According to PBEsol ΔSCF on r2SCAN geometries, a Cu-for-Y substitution in cubic yttrium sesquioxide (charge -2, on the Y site with 6 O at 2.25 to 2.33 Å, atom: Y with 6 O at 2.15 to 2.36 Å, 3.5 Å from the defect) (remark: such values missed their lab check, which had only other elements) has an Y 3d XPS chemical shift vs. the equivalent site in the defect-free crystal of -0.84 eV and an Y 3d core-level shift with respect to the site-averaged pristine bulk value of -0.77 eV.
At the HSE06 ΔSCF on r2SCAN geometries level, a defect pair of an Y-for-Zr substitution and a missing O atom in monoclinic zirconium(IV) oxide (P21/c) (charge -1, on the O site with 3 Zr at 2.05 to 2.16 Å, atom: Y with 6 O at 2.16 to 2.38 Å, part of the defect) (remark: such values missed their lab check, which had only other elements) shows an Y 3d core-level shift with respect to Y_Zr in the -1 charge state of -0.27 eV.
At the HSE06 ΔSCF on r2SCAN geometries level, the Y interstitial in elemental silicon (Si) (charge +3, atom: Y with 10 Si at 2.60 to 2.86 Å, part of the defect) (remark: such values missed their lab check, which had only other elements; one k-point can split like atoms by about 0.3 eV) shows an Y 3d core-level shift with respect to Y_Si in the -1 charge state of 0.49 eV.